Computed values

| Formula | Space group | Case | Method | Remark | Energy of formation [eV/atom] | experiment |
|---|---|---|---|---|---|---|
| Nb<sub>2</sub>O<sub>5</sub> | Cmmm, orthorhombic | - | SevenNet-l3i5 (machine-learned potential) | - | -2.51 | Nb2O5 (phase not stated): formation enthalpy -1905 kJ/mol (298 K) |
| CdSn<sub>5</sub>O<sub>6</sub> | Pmm2, orthorhombic | freestanding sheet, 1L | r²SCAN | doubtful: it includes the strain energy of another functional's geometry | -1.23 | - |
| TiHfCN | P4/mmm, tetragonal | - | PET-MAD-S 1.6 (machine-learned potential) | - | -1.52 | - |
| NaLiAg<sub>8</sub>Cl<sub>10</sub> | P-1, triclinic | - | MACE-MPA-0 (machine-learned potential) | - | -0.80 | - |
| HfSSe | Cm | - | PBE+D3(BJ) | - | -1.51 | - |
| MgSn<sub>2</sub>Ge<sub>3</sub>O<sub>6</sub> | Pmm2, orthorhombic | - | rVV10 | - | -1.48 | - |
| WRuN | P4/nmm, tetragonal | - | vdW-DF-C09 | doubtful: it includes the strain energy of another functional's geometry | -0.32 | - |
| Nb<sub>2</sub>VSn | Ama2, orthorhombic | - | PET-OMat-S (machine-learned potential) | - | -0.10 | - |